| Formula | Space group | System | Method | dNN(Cl–Al) at q = -1 [Å] | Displacement of Cl from the lattice site in charge state -1 [Å] |
|---|---|---|---|---|---|
| ScAl7N8 | Cm | Cl on N's site, an ordered alloy, on the 2a site with 4 Al neighbours at a mean 1.94 Å | DFT (r2SCAN) | 2.17 | 0.80 |